Calculated properties

Formula	Space group	Theory	Result	lab value
YAgTeSe	P2₁	r2SCAN+rVV10	pressure coefficient of the band gap dE_g/dP -24.9 meV/GPa; calculated volume deformation potential of the band gap a_V 1.35 eV; calculated logarithmic volume derivative of the minimum direct bandgap 1.34 eV; B 54.2 GPa	-
Pb₃V₄O₃F₁₉	Cc	r2SCAN+U	pressure coefficient of the band gap dE_g/dP -21.7 meV/GPa; calculated volume deformation potential of the band gap a_V 0.65 eV; calculated logarithmic volume derivative of the minimum direct bandgap 0.68 eV; B 29.8 GPa	-
aluminum arsenide	P4₂/mnm	DFT-r2SCAN	pressure coefficient of the band gap dE_g/dP 18.1 meV/GPa; calculated volume deformation potential of the band gap a_V -1.24 eV; calculated logarithmic volume derivative of the minimum direct bandgap 1.55 eV; B 68.6 GPa	AlAs (F-43m): bulk modulus = 75.3 GPa
Cu₂Mg₃(AsO₄)₃	C2/c	DFT-r2SCAN	pressure coefficient of the band gap dE_g/dP 16.9 meV/GPa; calculated volume deformation potential of the band gap a_V -1.97 eV; calculated logarithmic volume derivative of the minimum direct bandgap -1.99 eV; volume dependence of the magnetic moment, ∂ln m/∂ln V 0.01; B 116 GPa	-
manganese iodine boracite	F-43c	r2SCAN+U	pressure coefficient of the band gap dE_g/dP -27.3 meV/GPa; calculated volume deformation potential of the band gap a_V 4.36 eV; volume dependence of the magnetic moment, ∂ln m/∂ln V 0.05; B 160 GPa	-
Y₅Si₃N₉	Cmce	DFT-r2SCAN	pressure coefficient of the band gap dE_g/dP -5.2 meV/GPa; calculated volume deformation potential of the band gap a_V 0.79 eV; calculated logarithmic volume derivative of the minimum direct bandgap 0.97 eV; B 151 GPa	-
Ag₃RhF₆ (silver rhodium fluoride)	P2₁/c	DFT-r2SCAN	pressure coefficient of the band gap dE_g/dP 5.0 meV/GPa; calculated volume deformation potential of the band gap a_V -0.26 eV; calculated logarithmic volume derivative of the minimum direct bandgap -0.26 eV; B 52.2 GPa	-
(NH₄)₂HPO₄	P2₁/c	r2SCAN+rVV10	pressure coefficient of the band gap dE_g/dP 180 meV/GPa; calculated volume deformation potential of the band gap a_V -3.50 eV; calculated logarithmic volume derivative of the minimum direct bandgap -3.50 eV; B 19.4 GPa	-